Calculations on intermetallic YScAg3 in Cmcm with HSE06 yield a density of states within about 0.4 eV of the Fermi level of 0.511 states/eV per atom, a shear modulus (Hill average) of 24.30 GPa, a Young's modulus (Hill average) of 66.05 GPa, a highest zone-centre vibration of the computed cell of 190.2 cm⁻¹, a Poisson's ratio (Hill average) of 0.359 and a longitudinal speed of sound in a polycrystal of 3.916 km/s.
With HSE06, we obtain for the yttrium osmium silicide YOs2Si2 in I4/mmm a density of states within about 0.4 eV of the Fermi level of 0.398 states/eV per atom.
With PBEsol, we obtain for Ca4YScS6 in C2/m a density of states within about 0.4 eV of the Fermi level of 0.316 states/eV per atom, a shear modulus (Hill average) of 50.60 GPa, a Young's modulus (Hill average) of 123.8 GPa, a Poisson's ratio (Hill average) of 0.223, a longitudinal speed of sound in a polycrystal of 6.614 km/s and a transverse speed of sound in a polycrystal of 3.950 km/s.
With BEEF-vdW, we obtain for the lutetium tungsten oxide LuWO4 in P2/c (+2.4% biaxial strain in the (010) plane, other dimensions held) a density of states within about 0.4 eV of the Fermi level of 0.519 states/eV per atom, an energy relative to the unstrained cell of 13.52 meV/atom and a mean in-plane stress, positive in tension of 7.331 GPa.
Calculations on Ag1 Br4 Cl4 Cu3 in C2/m with HSE06+D3(BJ) yield a density of states within about 0.4 eV of the Fermi level of 0.109 states/eV per atom, a spin polarisation near the Fermi level of -2.83 % and a largest spin moment on one atom of 0.645 μB.
Calculations on InCu2Ga3O6 in C2/m with r²SCAN+D3(BJ)-ATM yield a density of states within about 0.4 eV of the Fermi level of 0.087 states/eV per atom.
Calculations on intermetallic Ni3PdTl8 in Pm-3m with MS-PBEl (remark: doubtful) yield a density of states within about 0.4 eV of the Fermi level of 0.533 states/eV per atom.
With LDA, we obtain for intermetallic Sc3Hf2AlRh6 in Immm (-1.2% biaxial strain in the (010) plane) a density of states within about 0.4 eV of the Fermi level of 0.625 states/eV per atom.